* ordered In0.5Al0.5P0.5As0.5 (space group No. 160), -2% biaxial strain in the (10-10) plane: DFT-PBEsol energy difference ΔE with respect to the unstrained lattice 8.119 meV/atom, average in-plane stress (σxx + σyy)/2 (tensile > 0) -2.726 GPa
* Cu3PdN (space group Pm-3m), +3% biaxial strain in the (110) plane: SevenNet-l3i5 (machine-learned potential) energy difference ΔE with respect to the unstrained lattice 12.84 meV/atom, average in-plane stress (σxx + σyy)/2 (tensile > 0) 5.928 GPa
* HgCd5Se3Te3 (space group No. 8), +0.5% uniaxial strain along [100]: DFT-PBEsol energy difference ΔE with respect to the unstrained lattice 0.060 meV/atom, longitudinal stress in uniaxial tension (+) or compression (−) 0.171 GPa
* HfZrCN (space group R3m), -3.6% biaxial strain in the (10-10) plane, other dimensions held: CHGNet 0.3.0 (machine-learned potential) energy difference ΔE with respect to the unstrained lattice 56.95 meV/atom, average in-plane stress (σxx + σyy)/2 (tensile > 0) -22.84 GPa
* V12AlSn3 (space group Pmmm), +0.75% biaxial strain in the (100) plane: DFT-PBE energy difference ΔE with respect to the unstrained lattice 0.375 meV/atom, average in-plane stress (σxx + σyy)/2 (tensile > 0) 1.238 GPa
* TaFeBa2O6 (space group No. 123), -4.5% uniaxial strain along [110], other dimensions held: CHGNet 0.3.0 (machine-learned potential) (remark: not the ground state) energy difference ΔE with respect to the unstrained lattice 23.01 meV/atom, longitudinal stress in uniaxial tension (+) or compression (−) -12.51 GPa
* ordered Cd0.5Zn0.5WO4 (space group No. 3), +1.6% biaxial strain in the (100) plane, other dimensions held: PBEsol+U energy difference ΔE with respect to the unstrained lattice 5.202 meV/atom, average in-plane stress (σxx + σyy)/2 (tensile > 0) 4.675 GPa
* ordered MgS0.5Se0.5 (space group No. 115), -2% biaxial strain in the (001) plane: MACE-MPA-0+D3(BJ) (machine-learned potential) energy difference ΔE with respect to the unstrained lattice 3.006 meV/atom, average in-plane stress (σxx + σyy)/2 (tensile > 0) -1.026 GPa
* ZrNCl, sheet, -0.75% uniaxial strain in its plane, at right angles to a shortest lattice vector: DFT-PBEsol energy difference ΔE with respect to the unstrained lattice 0.480 meV/atom, uniaxial membrane stress (negative in compression) -0.959 N/m
* high quartz (SiO2), +1.5% biaxial strain in the (0001) plane: PET-OMat-S (machine-learned potential) energy difference ΔE with respect to the unstrained lattice 2.925 meV/atom, average in-plane stress (σxx + σyy)/2 (tensile > 0) 2.240 GPa
* ordered MoTe1.5S0.5, sheet, +1.2% biaxial strain in its plane: DFT (LDA) energy difference ΔE with respect to the unstrained lattice 3.686 meV/atom, avg. in-plane σ2D (tension > 0) 1.464 N/m
* monoclinic InSe, +0.75% uniaxial strain along [010]: PBE+D3(BJ) energy difference ΔE with respect to the unstrained lattice 0.241 meV/atom, longitudinal stress in uniaxial tension (+) or compression (−) 0.385 GPa
* BiPb11 (space group No. 25), +1.6% uniaxial strain along [001], other dimensions held: DFT-PBEsol (remark: doubtful: the k-mesh, or the interpolation on it, may be too coarse) energy difference ΔE with respect to the unstrained lattice 1.872 meV/atom, longitudinal stress in uniaxial tension (+) or compression (−) 1.235 GPa
* ordered Ga0.5Al0.5Sb0.25P0.25As0.5 (space group No. 39), -3% biaxial strain in the (010) plane: DFT-PBEsol energy difference ΔE with respect to the unstrained lattice 19.93 meV/atom, average in-plane stress (σxx + σyy)/2 (tensile > 0) -4.530 GPa
* ordered In0.75Al0.25P (space group No. 8), -2.4% uniaxial strain along [001]: DFT (r2SCAN) energy difference ΔE with respect to the unstrained lattice 4.484 meV/atom, longitudinal stress in uniaxial tension (+) or compression (−) -2.415 GPa
* Ni4Pt2FeMn (space group No. 12), +0.75% uniaxial strain along [001]: MACE-MPA-0 (machine-learned potential) energy difference ΔE with respect to the unstrained lattice 0.562 meV/atom, longitudinal stress in uniaxial tension (+) or compression (−) 1.864 GPa
* Zn2SrP2 (space group No. 164), +3% shear strain between [11-20] and [0001]: PET-MAD-S 1.6 (machine-learned potential) energy difference ΔE with respect to the unstrained lattice 2.363 meV/atom, shear stress τ 1.194 GPa
* double perovskite TiCa2SiO6, +2.4% uniaxial strain along [001]: DFT-PBE energy difference ΔE with respect to the unstrained lattice 4.489 meV/atom, longitudinal stress in uniaxial tension (+) or compression (−) 5.751 GPa
* WMoS2Te2 (space group P-6m2), +5.4% shear strain between [11-20] and [1-100]: rev-vdW-DF2 energy difference ΔE with respect to the unstrained lattice 10.36 meV/atom, shear stress τ 3.356 GPa
* Cs2SiF6 (space group No. 225), +2% uniaxial strain along [111]: r2SCAN+D3(BJ) energy difference ΔE with respect to the unstrained lattice 0.484 meV/atom, longitudinal stress in uniaxial tension (+) or compression (−) 0.402 GPa
* InGa2As2Sb (space group P3m1), +2.4% uniaxial strain along [1-100], other dimensions held: MACE-MPA-0 (machine-learned potential) energy difference ΔE with respect to the unstrained lattice 3.622 meV/atom, longitudinal stress in uniaxial tension (+) or compression (−) 1.725 GPa
* ordered Mg0.5Cd0.25Zn0.25O (space group No. 6), +1.6% biaxial strain in the (001) plane, other dimensions held: DFT-PBEsol energy difference ΔE with respect to the unstrained lattice 4.772 meV/atom, average in-plane stress (σxx + σyy)/2 (tensile > 0) 3.885 GPa
* ordered Sn0.5GeSi1.5N4 (space group No. 5), -2.4% biaxial strain in the (001) plane, other dimensions held: DFT-PBE energy difference ΔE with respect to the unstrained lattice 21.69 meV/atom, average in-plane stress (σxx + σyy)/2 (tensile > 0) -12.52 GPa
* ZnS (space group No. 160), +3% shear strain between [11-20] and [0001]: Stillinger-Weber (force field) energy difference ΔE with respect to the unstrained lattice 1.172 meV/atom, shear stress τ 0.644 GPa
* ordered Ga0.5Al1.5O3 (space group No. 8), +0.8% uniaxial strain along [001]: SevenNet-l3i5 (machine-learned potential) energy difference ΔE with respect to the unstrained lattice 0.531 meV/atom, longitudinal stress in uniaxial tension (+) or compression (−) 2.127 GPa
* Mo2Hf2CN (space group No. 65), +3% biaxial strain in the (010) plane: MACE-MPA-0 (machine-learned potential) energy difference ΔE with respect to the unstrained lattice 30.86 meV/atom, average in-plane stress (σxx + σyy)/2 (tensile > 0) 11.11 GPa
* PbHfBa2O6 (space group No. 123), +2.4% uniaxial strain along [001], other dimensions held: r2SCAN+SOC energy difference ΔE with respect to the unstrained lattice 6.916 meV/atom, longitudinal stress in uniaxial tension (+) or compression (−) 5.850 GPa
* ZnBaOS (space group No. 63), -1% uniaxial strain along [100]: DFT-PBEsol energy difference ΔE with respect to the unstrained lattice 0.727 meV/atom, longitudinal stress in uniaxial tension (+) or compression (−) -1.097 GPa
* anatase TiO2 (space group I41/amd), -3% biaxial strain in the (001) plane: GFN1-xTB (tight binding) energy difference ΔE with respect to the unstrained lattice 12.71 meV/atom, average in-plane stress (σxx + σyy)/2 (tensile > 0) -6.572 GPa
* Al4PtCo2Ru (space group No. 65), -1.5% biaxial strain in the (001) plane, other dimensions held: SevenNet-0 (machine-learned potential) energy difference ΔE with respect to the unstrained lattice 8.106 meV/atom, average in-plane stress (σxx + σyy)/2 (tensile > 0) -7.013 GPa
* La2Si2O7 (space group No. 227), -2.4% uniaxial strain along [001], other dimensions held: MACE-MPA-0+D3(BJ) (machine-learned potential) energy difference ΔE with respect to the unstrained lattice 7.061 meV/atom, longitudinal stress in uniaxial tension (+) or compression (−) -8.544 GPa
* Pd2Si (space group P-62m), -2% biaxial strain in the (0001) plane: MACE-MPA-0 (machine-learned potential) energy difference ΔE with respect to the unstrained lattice 5.446 meV/atom, average in-plane stress (σxx + σyy)/2 (tensile > 0) -3.131 GPa